* Cs<sub>4</sub>RuO<sub>4</sub> [#87]: DFT-HSE06 (remark: not the ground state) calculated band gap 2.0 eV
* YFe<sub>4</sub>Sn<sub>6</sub>, (001) thin film, ~9 Å thick, indexed on the ordered crystal's axes, outermost Sn replaced by Ge: DFT-HSE06 calculated band gap 0.0 eV